First-principles data

Ag2 Cd1 Si1 Te4 (space group I-42m, no. 121) by r²SCAN+rVV10 → magnetic moment 0.00 μB per atom